First-principles data

compound	space group	case	method	remark	result
zinc-blende SiGe	F-43m	Sb on Si's site next to a vacancy of Ge, an ordered alloy, net spin 0 μB at charge -1 and 1 μB at charge -2	r2SCAN	it has rearranged away from the named sites; the same atoms are lower as another defect	offset ΔQ of the potential energy curve minima for charge states -1 and -2 9.00 amu^½ Å; max. atomic displacement, -1/-2 0.61 Å
zincblende indium(III) phosphide	F4̄3m	Ir substituting for In (Ir_{In}), N↑ − N↓ equivalent to 0 μB at q = +2 and 1 μB at q = +1	r2SCAN	-	offset ΔQ of the potential energy curve minima for charge states +2 and +1 2.23 amu^½ Å; max. atomic displacement, +2/+1 0.10 Å
m-hafnium dioxide	-	Sn substituting for Hf (Sn_{Hf}), N↑ − N↓ equivalent to 1 μB at q = -1 and 0 μB at q = -2	HSE06	one charge is never the lowest (negative U)	offset ΔQ of the potential energy curve minima for charge states -1 and -2 1.99 amu^½ Å; max. atomic displacement, -1/-2 0.18 Å
α-quartz silicon dioxide	P3₂21	Cd substituting for Si (Cd_{Si}), N↑ − N↓ equivalent to 1 μB at q = -1 and 0 μB at q = -2	HSE06	-	offset ΔQ of the potential energy curve minima for charge states -1 and -2 5.94 amu^½ Å; max. atomic displacement, -1/-2 0.45 Å
periclase (magnesia)	-	S substituting for O (S_{O}), N↑ − N↓ equivalent to 0 μB at q = +2 and 1 μB at q = +1	DD-r2SCAN	-	offset ΔQ of the potential energy curve minima for charge states +2 and +1 4.61 amu^½ Å; max. atomic displacement, +2/+1 0.81 Å
4H-silicon carbide	-	Ag substituting for Si (Ag_{Si}), h configuration on the Si sublattice, M(q = +1) = 2 μ_B, M(q = 0) = 3 μ_B	r2SCAN	-	offset ΔQ of the potential energy curve minima for charge states +1 and 0 0.46 amu^½ Å; max. atomic displacement, +1/0 0.03 Å
diamond cubic silicon	Fd3̄m	Co at a substitutional site (Co_{Si}), N↑ − N↓ equivalent to 1 μB at q = 0 and 2 μB at q = -1	DD-r2SCAN	may be a broken-symmetry spin state	offset ΔQ of the potential energy curve minima for charge states 0 and -1 1.64 amu^½ Å; max. atomic displacement, 0/-1 0.10 Å
wurtzite gallium(III) nitride	-	vacancy–Sn defect pair (Vac_{N}–Sn_{Ga}), N↑ − N↓ equivalent to 0 μB at q = +2 and 1 μB at q = +1	r2SCAN	-	offset ΔQ of the potential energy curve minima for charge states +2 and +1 2.96 amu^½ Å; max. atomic displacement, +2/+1 0.19 Å
IGZO	P2/m	vacancy–Si defect pair (Vac_{O}–Si_{Ga}), ordered cation arrangement, at the O site with 2 Ga and 2 Zn nearest neighbours, mean distance 1.99 Å, net magnetization 1 μB in charge state +2 and 0 μB in charge state +1, metastable structure in charge state +2	r2SCAN	one charge is never the lowest (negative U); the pair isn't bound at some charges	offset ΔQ of the potential energy curve minima for charge states +2 and +1 5.04 amu^½ Å; max. atomic displacement, +2/+1 0.31 Å
diamond (carbon)	-	Ge-vacancy complex (Vac_{C}–Ge_{C}), N↑ − N↓ equivalent to 1 μB at q = +1 and 2 μB at q = 0	r2SCAN	-	offset ΔQ of the potential energy curve minima for charge states +1 and 0 0.13 amu^½ Å; max. atomic displacement, +1/0 0.01 Å
near-interfacial V_O in an amorphous HfO₂/InGa₃Zn₂O₈ bilayer, both layers amorphous	-	0.9 Å from interface 2 in a-HfO₂, coordinated by 2 Hf and 1 Zn	HSE06	one site in one model; one charge is only metastable; not converged with the cell's size; a lower structure may be missing; this method missed its lab check; includes rebonding	total mass-weighted displacement, +2/0 16.6 amu^½ Å
an O vacancy near the interface of amorphous Al2O3 on amorphous InGa3Zn2O8	-	0.4 Å into the amorphous Al2O3 from interface 2, at a site bonded to 2 Al + 1 Ga + 1 In	HSE06	one site in one model; one charge is only metastable; a nearby site is lower; a lower state of another sort isn't counted; includes a wider rearrangement of the stack; not converged with the cell's size; a lower structure may be missing; this method missed its lab check; includes rebonding	total mass-weighted displacement, +2/0 23.3 amu^½ Å
hexagonal lanthanum(III) oxide	-	Zn substituting for La (Zn_{La}), N↑ − N↓ equivalent to 2 μB at q = +1 and 1 μB at q = 0	HISS	the same atoms are lower as another defect	offset ΔQ of the potential energy curve minima for charge states +1 and 0 3.67 amu^½ Å; max. atomic displacement, +1/0 0.21 Å
alpha-aluminium oxide	-	Au interstitial defect (Auᵢ), spin magnetic moments of 0 and 1 μB in charge states +1 and 0, respectively, metastable in charge state 0	HSE06	one charge is never the lowest (negative U); it has rearranged away from the named sites	offset ΔQ of the potential energy curve minima for charge states +1 and 0 4.43 amu^½ Å; max. atomic displacement, +1/0 0.40 Å
Si2N2O	Cmc21	vacancy of O, net spin 1 μB at charge -1 and 0 μB at charge -2	HSE06	-	offset ΔQ of the potential energy curve minima for charge states -1 and -2 2.63 amu^½ Å; max. atomic displacement, -1/-2 0.28 Å
H_i at the Si₃N₄/GaN interface for both polarities of GaN	-	0.2 Å into the amorphous Si3N4 from interface 2, the N face, (000-1), of GaN against Si3N4, bonded to 1 N at charge +1, bonded to 1 N at charge -1	HSE06	one site in one model; the H stays a proton, with its electrons on the stack's own atoms; its depth differs with its charge; this method missed its lab check; includes rebonding	total mass-weighted displacement, +1/-1 10.8 amu^½ Å
beta-silicon nitride	-	Ir substituting for Si (Ir_{Si}), N↑ − N↓ equivalent to 0 μB at q = +1 and 1 μB at q = 0	HSE06	-	offset ΔQ of the potential energy curve minima for charge states +1 and 0 1.78 amu^½ Å; max. atomic displacement, +1/0 0.13 Å
beta-gallia	C2/m	O vacancy defect (Vac_{O}), O site, CN = 3 (Ga), d_avg = 1.91 Å, M = 0 μB (q = +2), 1 μB (q = +1), metastable at q = +2	HSE06	one charge is never the lowest (negative U)	offset ΔQ of the potential energy curve minima for charge states +2 and +1 9.08 amu^½ Å; max. atomic displacement, +2/+1 1.02 Å
interstitial H near the interface of Hf0.5Zr0.5O2/SiO2 on Si(001)	-	4.8 Å into the amorphous Hf0.5Zr0.5O2 from interface 2, the first interface of SiO2 with Hf0.5Zr0.5O2, bonded to 1 O at charge +1, bonded to 1 Hf + 2 Zr at charge -1	HSE06	one site in one model; this method missed its lab check; includes rebonding	total mass-weighted displacement, +1/-1 8.2 amu^½ Å
diamond-cubic germanium	-	Pt at a substitutional site (Pt_{Ge}), N↑ − N↓ equivalent to 0 μB at q = 0 and 1 μB at q = -1	HISS	the spin is unsure	offset ΔQ of the potential energy curve minima for charge states 0 and -1 5.57 amu^½ Å; max. atomic displacement, 0/-1 0.21 Å
O interstitial near the interfaces of a HfO₂/SiO₂/Si(001) gate stack	-	SiO₂ on the top face of Si(001), in the amorphous SiO₂ 1.1 Å from interface 1, 2-fold Si-coordinated at charge 0, 2-fold at charge -2	HSE06	one site in one model; the defect moves or rebonds away from this site; not converged with the cell's size; its depth differs with its charge; this method missed its lab check; includes rebonding	total mass-weighted displacement, 0/-2 22.8 amu^½ Å
interstitial H near the Si(001)/Si₄O₅N₂ interface	-	d = 2.4 Å into Si from interface 1, 2-fold Si coordination for q = +1, 1-fold for q = -1	HSE06	one site in one model; its depth differs with its charge; this method missed its lab check; includes rebonding	total mass-weighted displacement, +1/-1 7.1 amu^½ Å
O interstitial (O_i) near the interface, o-HfO₂(100) on a-SiO₂	-	1.3 Å into the amorphous SiO2 from interface 1, bonded to 1 O + 1 Si at charge 0, bonded to 1 Hf + 1 Si at charge -2	HSE06	one site in one model; a metastable level; this method missed its lab check; includes rebonding	total mass-weighted displacement, 0/-1 14.2 amu^½ Å
Si vacancy near the interface of SiO2 on 4H-SiC(11-20)	-	in 4H-SiC, 2.2 Å from interface 2, site coordinated by 4 C	HSE06	one site in one model; the defect moves or rebonds away from this site; includes a wider rearrangement of the stack; this method missed its lab check; includes rebonding	total mass-weighted displacement, +1/-1 7.8 amu^½ Å